Computed values

According to RPBE on rescaled r2SCAN geometries, a free-standing 0.48 nm diameter [110] nanowire of Ag (Fm-3m) (3 atoms per repeat) (remark: this method missed its lab check on elements' work functions) has a work function of 4.28 eV.
According to rev-vdW-DF2//r2SCAN+rVV10, acetylacetone (enol) adsorbed on hydroxylated monoclinic ZrO2(-111), with 4.5 bridging OH per nm² (coverage 0.75 per nm², reacted: split into C5H7O2 (on Zr) and H (on O), 1 O-H bond opened) (remark: not checked against measurements; other products may be lower) has a reactive adsorption energy relative to the gas-phase molecule (negative = exothermic) of -1.48 eV.
At the rev-vdW-DF2 level, Cu_4/Si0.5Ge0.5(100)-(2×1) with each surface dimer atom capped by one H (lowest-energy structure found, unreacted with the surface) (remark: the same calculation in r2SCAN+rVV10 missed its lab check; rests on an intact structure that is metastable against reacting with the surface; the flat form isn't level) shows an energy per metal atom referenced to the bulk phase of the metal of 1.25 eV, a binding energy per atom relative to free atoms (positive = bound) of 2.35 eV and an energy to split into supported clusters of 2 and 2 atoms of 0.66 eV.
According to HISS, hydrogen interstitial close to the amorphous HfO2/amorphous SiO2 interface (host a-SiO2, depth from interface 2: 2.5 Å, bonded neighbors: 1 O at q = +1, 1 Si at q = -1) (remark: one site in one model; shallow levels aren't counted; includes a wider rearrangement of the stack) has a q(E_F = E_VBM), a-HfO2 of 1 e and an equilibrium defect charge in the n-type limit, E_F = E_C of amorphous HfO2 of -1 e.
At the B3LYP-D4/C-PCM level, Si-N bond breaking in silicon nitride (modeled by the cluster Si(NH2)3-NHSiH3) by an aqueous F⁻/NH4⁺ etchant (associative mechanism, 3 additional explicit waters, preformed etchant complex at 1 mol/L) (remark: this method missed its lab check; probably overstates the barrier, as another protonated group would leave first; ωB97M-V's Si-N barriers are far below those from measured etch rates) shows a rise in G at 25 °C evaluated between the same two points as the ωB97M-V barrier of 52.3 kJ/mol.
At the transition-state theory on r2SCAN+rVV10 level, (1,3-cyclohexadiene)(p-cymene)ruthenium adsorbed on a full inhibitor layer of (dimethylamino)trimethylsilane (bound by SiMe3(NMe2) + H* → SiC3H9* + C2H7N; 2.8 per nm²) on a-SiO2 (4.1 OH/nm²) (cell footprint 1.45 nm²) (remark: not checked against measurements; one patch of a glass that a learned potential made; the slab has a lower form; with estimated vibrations) shows a 150 °C rate constant for desorption as the intact molecule, as log10(k/s⁻¹) of 12.1.
At the optB88-vdW//r2SCAN+rVV10 level, tetrakis(ethylmethylamido)hafnium adsorbed on a full inhibitor layer of butylphosphonic acid (bound by BuPO3H2 → PC4H10O3* + ½ H2; 5.4 per nm²) on Cu (111), bare (cell footprint 1.48 nm²) (remark: not checked against measurements) shows a non-dissociative adsorption energy (negative if bound) of -0.83 eV.
At the PBEsol level, W migration by the interstitial mechanism in 3C-SiC (F-43m) (path: the lowest for long-range travel, charge +1) (remark: not checked against measurements) shows an E_m of 1.43 eV, a migration volume (positive if pressure raises the barrier) of -2.6 Å^3, a lowest slope of migration energy vs. tensile biaxial strain in the (001) plane among hop orientations of 26 meV/%, a rate of change of the diffusion barrier with equibiaxial tensile strain in the (001) plane, highest value over orientations of 88 meV/%, a lower limit over orientations of the slope of hopping barrier versus tensile strain, uniaxial loading along [110] of -2 meV/% and an upper limit over orientations of the slope of hopping barrier versus tensile strain, uniaxial loading along [110] of 62 meV/%.
At the PBE0-D3(BJ)/SMD//B3LYP-D4 with 12 explicit outer waters level, the conversion of [Cu(H2O)6]²⁺ to dissolved [Cu(C4H5NO4)(H2O)3] in water with uptake of one C4H5NO4²⁻ and loss of 3 H2O (ligand, in any protonation state: iminodiacetate) (remark: the same calculation in ωB97M-V/SMD missed its lab check; the method's mean absolute error on like measurements is 2.2 log units; a structure keeps a stray imaginary mode) shows a common logarithm of the equilibrium binding constant at 25 °C of 18.0.
According to LAK on r2SCAN geometries, an O atom (bonded to 3 In and 1 Zn; 3.61 Å from the defect) at interstitial H (charge -1; as a hydroxyl; nearest metals Zn at 2.4 Å, Ga at 2.5 Å, In at 2.5 Å, In at 2.8 Å and Ga at 3.2 Å) in a-InGaZnO4 at a low density of 5.53 g/cm³ (remark: such values missed their lab check; a learned potential made the glass; metals trap two of the electrons, and in HSE06 such forms are almost never as stable as charge +1; includes a lasting rearrangement of the glass) has a ¹⁷O quadrupole coupling C_Q (eQV_zz/h) of 1.82 MHz.
According to ωB97M-V//ωB97X-D3(BJ), the vapor-phase elimination of atomic H from CH2I2 to give CHI2 (remark: not checked against measurements) has an energy required to break the bond at T = 0 K of 4.10 eV.
At the PBEsol level, the step along [1-11] on the (110) surface of Mo (Im-3m) (unreconstructed, one layer high, from the vicinal (3 2 -1) surface with terraces 6.4 Å wide) (remark: the same calculation in r2SCAN+rVV10 missed its lab check) shows a step formation energy E_step per unit cell along the step of 453 meV and a step energy per unit length of 167.2 meV/Å.
At the PBE0-D3(BJ)//ωB97X-D3(BJ) level, the gas-phase ion-pair formation e⁻ + HfCp(NMe2)3 → Hf(NMe2)3⁺ + Cp⁻ + e⁻ (remark: not checked against measurements) shows a thermodynamic threshold (T = 0 K) of 7.73 eV.
According to PBEsol, the band of the C-H stretch of CH3 bonded to Ru and Si (the 2nd highest in wavenumber of 3 such; one mode per cell) at the reacting site before the step Cl* + SiMe3* → SiMe3Cl (earlier: SiMe3Cl dissociates at its bond to Cl) on Ru(0001) with no preadsorbed species (cell covering 1.0 square nanometres) (remark: not checked against measurements) has an IR band intensity per simulation cell (electric field along the surface normal) of 1.4 km/mol.
According to r2SCAN+rVV10, wurtzite AlN alloyed with Ga at 50% of the cation sites (0 GPa, Al24Ga24N48 quasirandom supercell, single configuration, one polar domain) (remark: this method missed its lab check) has a piezoelectric strain constant d33 of 3.5 pm/V, a piezoelectric strain constant d31 of -1.7 pm/V, a piezoelectric strain constant d15 of -3.1 pm/V and an effective d33,f of a film clamped by its substrate, along c of 2.67 pm/V.
According to r2SCAN, 1L-GeS in the SnS-type phase (at +4% strain along the armchair axis with the other axis held, uniform polarization reversal at fixed lattice) (remark: not checked against measurements) has an activation barrier for polarization switching of 822.76 meV per 4-atom cell.
At the ωB97M-V//ωB97X-D3(BJ) level, the polar dissociation of an isolated CoBr(CO) molecule to Co(CO)⁺ and Br⁻ by electron impact (remark: not checked against measurements) shows a thermodynamic threshold (T = 0 K) of 7.48 eV.
According to B2GP-PLYP-D3(BJ)//ωB97X-D3(BJ), SiCl(OH)3(g) dissociating to SiCl(OH)2(g) and OH(g) (remark: not checked against measurements) has an energy required to break the bond at T = 0 K of 5.71 eV.
According to DD-r2SCAN, W on Hf's site in HfO2 (Pca21) (in its lowest form at each charge) (remark: not checked against measurements) has a relaxation volume at charge +1, Fermi level at the top of the valence band of -4.5 Å^3 and a relaxation volume in charge state +1 with the Fermi level at the conduction band minimum of -2.7 Å^3.
At the r2SCAN + T-matrix and Boltzmann transport level, Sc_Sn in tetragonal rutile O2Sn (q = -1, defect density 1×10²⁰ cm⁻³, without phonon-carrier scattering, orientational average) (remark: this method missed its lab check on dopants that give free carriers; the defect's scattering is probably a little low) shows a decrease in the lattice contribution to the thermal conductivity at 300 K of 11 % and an increase in thermal resistivity at 300 K of 2.6 m K/kW.
At the LDA on r2SCAN+rVV10 geometries level, a slab model of the orthorhombic Pca21 Hf0.5Zr0.5O2 (111) surface (free-standing, 3 cation layers) (polar axis [001], Hf planes alternating with Zr planes, 1×2 cell, 1 × (O²⁻ adsorbed on the + face, O²⁻ removed from the − face) per 91 Å² cell) (remark: not checked against measurements) shows a γ_surf (mean of both faces) of 1.51 J/m², a relative energy with the bulk monoclinic (P21/c) phase set to zero of 756.0 meV per cation, a ΔE_bulk of the parent phase relative to the m-phase (P21/c) of 43.3 meV per cation, an E(film with charges on its faces) − E(bare film), per charge pair of -0.082 eV and a vacuum-level shift on going from the negatively to the positively polarised face of 0.14 eV.
According to HISS, the N_O defect in a-In-Ga-Zn-O with a cation ratio of In:Ga:Zn = 10:1:1 (In–O bond distances of 2.01, 2.12 and 2.14 Å at this oxygen site before the defect is introduced) (remark: a learned potential made the glass; not checked against measurements, and a related check on crystals missed; one site in one model) has an incorporation energy of ½N2 into the O vacancy (initial charge 0, final charge -1, Fermi energy at the CBM, negative if exothermic) of 1.19 eV and an incorporation energy of ½N2 into the O vacancy (initial charge +2, final charge -1, Fermi energy at the CBM, negative if exothermic) of 0.16 eV.
At the ωB97M-V/SMD//B3LYP-D4 level, aqueous Ge(SiH3)2(OH)-H (before any attack on the bond shown by the dash) shows a Wiberg bond index of the Ge–H bond to the leaving group of 0.95, a central Ge atomic charge (IAO) of 0.50 e, an IAO-derived partial atomic charge on the H being displaced of -0.08 e, a HOMO level of -9.269 eV and an E_LUMO (possibly a diffuse state) of 0.856 eV.
At the LDA on rescaled PBEsol geometries level, the step along [010] on the (100) surface of Al (Fm-3m) (unreconstructed, one layer high, from the vicinal (701) surface with terraces 14.1 Å wide) (remark: such dipoles came out smaller than the few measured ones) shows a step dipole moment per repeat unit (positive when it reduces the work function) of 0.084 D.